Calculated properties

At the rev-vdW-DF2 level, trigonal Mo<sub>2</sub>SSe<sub>2</sub>Te in P3m1, #156 (ε<sub>biax</sub> = +1.5% in the (0001) plane, all other strains zero) shows a hole effective mass (harmonic mean over directions) of 0.937 m0, a ΔE vs. the undeformed cell of 5.774 meV/atom and an average in-plane normal stress (+ tensile, − compressive) of 3.036 GPa.
At the GLLB-SC level, Zn4S3Se in P3m1 shows a hole effective mass (harmonic mean over directions) of 0.426 m0.
At the revPBE level, matlockite PbFCl (pressure: 4 GPa) shows a hole effective mass (harmonic mean over directions) of 0.879 m0.
At the MS2 level, Tl2Na2PBr in P4mm (remark: doubtful) shows a hole effective mass (harmonic mean over directions) of 0.594 m0.
According to MS2, monoclinic Sr<sub>2</sub>HfZrO<sub>6</sub> in C2/m, #12 has a hole effective mass (harmonic mean over directions) of 2.091 m0.
According to GLLB-SC, InGa3N4 in Cm (+1% biaxial strain in the (100) plane) has a hole effective mass (harmonic mean over directions) of 0.437 m0.
According to PBEsol, orthorhombic TlGaTi<sub>2</sub>S<sub>6</sub> in Pmm2, #25 (-0.8% equibiaxial strain in (001)) (remark: doubtful: the gap is so narrow that the bands may be inverted) has a hole effective mass (harmonic mean over directions) of 0.664 m0.
At the PBEsol level, Ta3VO10 in P-4 (remark: doubtful) shows a hole effective mass (harmonic mean over directions) of 1.641 m0.
At the vdW-DF2 level, monoclinic BaSrSb<sub>4</sub>O<sub>12</sub> in P2/m, #10 (+2.25% [100] uniaxial strain, lateral dimensions fixed) (remark: doubtful) shows a hole effective mass (harmonic mean over directions) of 4.572 m0.
According to r2SCAN, triclinic Ca<sub>4</sub>HfN<sub>4</sub> in P-1, #2 (-2% equibiaxial strain in (100)) (remark: doubtful) has a hole effective mass (harmonic mean over directions) of 1.904 m0.
At the rVV10 level, W2Se3Te in Cm (remark: doubtful) shows a hole effective mass (harmonic mean over directions) of 1.003 m0.
At the r2SCAN level, BaHgGeSe4 in Ama2 (+1.8% shear strain between [001] and [010]) shows a hole effective mass (harmonic mean over directions) of 0.777 m0, a ΔE vs. the undeformed cell of 0.652 meV/atom and a σ<sub>shear</sub> of 0.373 GPa.